Simulation summary

Q: What does HSE give for tellurium on the phosphorus site in MgNiP (P63/mmc, No. 194) (1 in 8)?
A: The substitution energy is 0.64 eV.

Task: estimate the HSE result for vanadium on the iridium site in Nb3Ir (Pm-3n, No. 223) (1 in 8) (remark: doubtful).
Answer: substitution energy 2.08 eV